orthorhombic La3Rh2In2Ga in Amm2 | LDA | D(E) averaged from about 0.4 eV below to about 0.4 eV above EF 0.751 states/eV per atom
orthorhombic TiMo3S6Se2 in Pmm2, neutral missing molybdenum atom (V_{Mo}) (next to 6 S), calculated in a cell of 24 atoms | HSE06+D3(BJ) (remark: doubtful: the cell, or its vacuum, may be too small for this result) | D(E) averaged from about 0.4 eV below to about 0.4 eV above EF 0.124 states/eV per atom
filled skutterudite LaPt4Ge12, neutral platinum interstitial (Pt_{i}), calculated in a cell of 34 atoms | r2SCAN | D(E) averaged from about 0.4 eV below to about 0.4 eV above EF 0.340 states/eV per atom
Ba5Al6 in P-6m2, K substituting for Ba (5-fold site), 1 in 15 | HSE03 | D(E) averaged from about 0.4 eV below to about 0.4 eV above EF 0.575 states/eV per atom
monoclinic PdPtNi2SiGe in P2_1/m | r2SCAN | D(E) averaged from about 0.4 eV below to about 0.4 eV above EF 0.223 states/eV per atom | formation energy referenced to the P21/m phases of PdPtNi2Ge2 and PdPtNi2Si2 -0.749 meV atom⁻¹
trigonal In2GaP2As in P-3m1, neutral missing indium atom (V_{In}), calculated in a cell of 24 atoms | optB88-vdW | D(E) averaged from about 0.4 eV below to about 0.4 eV above EF 0.467 states/eV per atom
Sr3FeCu2O9 in P-3, neutral Sr vacancy (site 1 of 2), 45-atom cell | r2SCAN | D(E) averaged from about 0.4 eV below to about 0.4 eV above EF 0.498 states/eV per atom | spin polarization ratio near the Fermi energy -47.71 % | total spin magnetic moment of the cell 14.21 μB | highest spin magnetic moment among all atomic sites 2.510 μB
V14PdIr in Pm-3m | r2SCAN (remark: doubtful: the average over energy may be far from the value at the Fermi level itself, and can even change the other way) | D(E) averaged from about 0.4 eV below to about 0.4 eV above EF 1.152 states/eV per atom